Calculated properties

According to DD-RSH-CAM, Ir_Zn in MgSe2Zn (P-4m2, no. 115) (an ordered alloy) has an emission linewidth at 300 K for electron capture by the +1 charge state of 0.41 eV.
According to DD-RSH-CAM, Ru_i in Al4AsSb3 (P-43m, no. 215) (an ordered alloy) (remark: a lower state may be missing; this method missed its lab check on levels) has an emission linewidth at 300 K for electron capture by the +1 charge state of 0.21 eV.
According to DD-RSH-CAM, W_Al in Al3InP4 (P-43m, no. 215) (an ordered alloy) has a 300 K emission peak width (FWHM) for capture of a VBM hole by the 0 charge state of 0.26 eV.
At the DD-RSH-CAM level, Cu_Al in zinc-blende AlSb (remark: may be too deep; this method missed its lab check on levels) shows an emission linewidth at 300 K for electron capture by the -1 charge state of 0.20 eV.
At the HSE06 hybrid DFT level, Ca on Y's site in orthorhombic YF3 (Pnma) (remark: a lower state may be missing; not checked against measurements) shows an emission linewidth at 300 K for electron capture by the 0 charge state of 1.09 eV.
At the DD-RSH-CAM level, Ru_Al in rhombohedral AlLaO3 (R-3c, no. 167) shows an emission linewidth at 300 K for electron capture by the +1 charge state of 0.72 eV.
At the HSE06 hybrid DFT level, interstitial Pd in wurtzite CdSe (P63mc) (remark: a lower state may be missing; this method missed its lab check on levels) shows an emission linewidth at 300 K for electron capture by the +1 charge state of 0.31 eV.
According to HSE06 hybrid DFT, vanadium incorporated on the Si sublattice in sinoite (N2OSi2) (remark: this method missed its lab check on levels) has an emission linewidth at 300 K for electron capture by the 0 charge state of 0.78 eV.
At the DD-RSH-CAM level, Cr_Al in Al8As7Sb (F-43m, no. 216) (an ordered alloy, on the 16e site with 3 As + 1 Sb neighbours at a mean 2.49 Å) (remark: may be too deep; this method missed its lab check on levels) shows an emission linewidth at 300 K for electron capture by the 0 charge state of 0.22 eV.
At the DD-RSH-CAM level, C on Ga's site in luzonite Ga3AlAs4 (P-43m) (an ordered alloy) (remark: this method missed its lab check on levels) shows a 300 K emission peak width (FWHM) for capture of a VBM hole by the 0 charge state of 0.23 eV.
At the HSE06 hybrid DFT level, Co_Sn in inverse spinel O4SnZn2 (P4122, no. 91) (remark: a charge may not be stable; this method missed its lab check on levels) shows an emission linewidth at 300 K for electron capture by the 0 charge state of 0.55 eV.
According to HSE06 hybrid DFT, Pb_Cd in zinc-blende CdTe (F-43m, no. 216) has an emission linewidth at 300 K for electron capture by the +1 charge state of 0.28 eV.